First-principles data

Calculations on the reaction Hf* + F* + Hacac(g) → Hf(acac)* + HF(g) at a top Hf atom (originally bonded to 6 F; already out on the surface, 6.3 Å from its lattice site) on fluorinated monoclinic HfO₂(1̄11) surface at a F coverage of 18.3 nm⁻² (with surface reconstruction, 1.31 nm² surface cell) with ωB97M-V//r2SCAN+rVV10 (remark: not checked against measurements; the surface has many rebuilt forms, and lower ones may exist; the surface is metastable, as it has a lower form) yield a ligand-uptake reaction energy of -1.08 eV.
With rev-vdW-DF2//r2SCAN+rVV10, we obtain for the reaction Zr(NH2)* + F* + NH3(g) → Zr(NH2)2* + HF(g) at the added Zr atom (originally bonded to 6 F) on β-ZrF4(100) with one added ZrF4 unit (1.54 nm² cell) (remark: not checked against measurements; a state may be metastable) a ligand-uptake reaction energy of 0.71 eV.
Calculations on the reaction Al(THF)* + THF(g) → Al(THF)2* at a top Al atom (originally bonded to 6 F) on α-AlF3(01-12) at its sixfold site (1.92 nm² cell) with HSE06-D3(BJ)//r2SCAN+rVV10 (remark: not checked against measurements; a state may be metastable) yield a ligand-uptake reaction energy of -0.14 eV.
With rev-vdW-DF2//r2SCAN+rVV10, we obtain for the reaction Sc(NMe2)2* + F* + HNMe2(g) → Sc(NMe2)3* + HF(g) at a top Sc atom (originally bonded to 5 F) on fivefold-coordinated site on ScF₃(100) (simulation cell with a 1.62 nm² cross-section parallel to the surface) (remark: not checked against measurements; a state may be metastable; includes a rearrangement of the surface) a ligand-uptake reaction energy of 1.48 eV.
With r2SCAN+rVV10, we obtain for the reaction Pd(OCH3)* + Cl* + CH3OH(g) → Pd(OCH3)2* + HCl(g) at a top Pd atom (originally bonded to 4 Cl) on α-PdCl₂ (110) surface (simulation cell with a 1.55 nm² cross-section parallel to the surface) (remark: not checked against measurements) a ligand-uptake reaction energy of 0.71 eV.
Calculations on the reaction Hf(acnac)2* + F* + Hacnac(g) → Hf(acnac)3* + HF(g) (acnac = 4-iminopent-2-en-2-olate) at a top Hf atom (originally bonded to 6 F) on HfF4(100) (1.52 nm² cell) with HSE06-D3(BJ)//r2SCAN+rVV10 (remark: not checked against measurements; a state may be metastable) yield a ligand-uptake reaction energy of 1.16 eV.
Calculations on the reaction Ga(NH2)2* + F* + NH3(g) → Ga(NH2)3* + HF(g) at a top Ga atom (originally bonded to 3 F and 2 O) on fluorinated β-Ga2O3(010), with 11.6 F per nm² (1.37 nm² cell) with HSE06-D3(BJ)//r2SCAN+rVV10 (remark: not checked against measurements; a state may be metastable; the surface is metastable, as it has a lower form) yield a ligand-uptake reaction energy of 0.43 eV.
With RPBE//r2SCAN+rVV10, we obtain for the reaction Hf(acac)* + F* + Sn(acac)2(g) → Hf(acac)2* + SnF(acac)(g) at a top Hf atom (originally bonded to 6 F) on amorphous HfOF2 (1.39 nm² cell) (remark: not checked against measurements; a state may be metastable; one site of one small amorphous model) a ligand-uptake reaction energy of 0.54 eV.
With ωB97M-V//r2SCAN+rVV10, we obtain for the reaction Sr(OCH3)* + F* + CH3OH(g) → Sr(OCH3)2* + HF(g) at a top Sr atom (originally bonded to 7 F) on (111) SrF₂ surface (simulation cell with a 1.29 nm² cross-section parallel to the surface) (remark: not checked against measurements) a ligand-uptake reaction energy of 0.87 eV.
With HSE06-D3(BJ)//r2SCAN+rVV10, we obtain for the reaction Ti(HCOO)* + F* + HCOOH(g) → Ti(HCOO)2* + HF(g) at a top Ti atom (originally bonded to 4 O and 2 F) on anatase TiO₂(101) after fluorination to 10.3 F nm⁻² (simulation cell with a 1.16 nm² cross-section parallel to the surface) (remark: not checked against measurements) a ligand-uptake reaction energy of 0.46 eV.
With HSE06-D3(BJ)//r2SCAN+rVV10, we obtain for the reaction BaCl* + F* + HCl(g) → BaCl2* + HF(g) at a top Ba atom (originally bonded to 7 F) on (111) BaF₂ surface (simulation cell with a 1.48 nm² cross-section parallel to the surface) (remark: not checked against measurements) a ligand-uptake reaction energy of -0.35 eV.
Calculations on the reaction Sn(N2H4)* + N2H4(g) → Sn(N2H4)2* at a top Sn atom (originally bonded to 5 O and 1 F) on surface-fluorinated rutile-type SnO₂(110) with an areal F density of 9.3 nm⁻² (simulation cell with a 1.29 nm² cross-section parallel to the surface) with RPBE//r2SCAN+rVV10 (remark: not checked against measurements; a state may be metastable; sensitive to the slab's thickness) yield a ligand-uptake reaction energy of 0.20 eV.